Simulation summary

gas-phase reaction Al(CH3CH(CH3)O)Cl2 → AlHCl2 + CH3C(CH3)O by r2SCAN-D4//PBE0-D3(BJ) (remark: not checked against measurements) → ΔH_298K of reaction 178.3 kJ mol⁻¹
gas-phase reaction Rh(thd)(C2H4)2 + NH3 → Rh(NH2)(C2H4)2 + Hthd, thd: 2,2,6,6-tetramethyl-3,5-heptanedionato by ωB97M-V//PBE0-D3(BJ) (remark: not checked against measurements) → ΔH_298K for the reaction 171.6 kJ mol⁻¹, Gibbs free energy of reaction at 298 K and 1 bar 154 kJ mol⁻¹, Gibbs free energy of reaction at 500 K and 1 bar 140 kJ mol⁻¹, Gibbs free energy of reaction at 700 K and 1 bar 126 kJ mol⁻¹
gas-phase reaction cyclo[CH(SiI3)CHCHCHCH] → cyclo[CH(SiI2)CHCHCHCH] + I by CCSD(T)//PBE0-D3(BJ) (remark: not checked against measurements) → ΔH_298K of reaction 293.6 kJ mol⁻¹
the gas-phase reaction Sb(NMe2)3 + H2O → Sb(NMe2)2(OH) + HNMe2 by ωB97M-V//PBE0-D3(BJ) (remark: not checked against measurements) → ΔH_298K for the reaction -27.6 kJ mol⁻¹, Gibbs free energy of reaction at 298 K and 1 bar -37 kJ mol⁻¹, Gibbs free energy of reaction at 500 K and 1 bar -44 kJ mol⁻¹, Gibbs free energy of reaction at 700 K and 1 bar -52 kJ mol⁻¹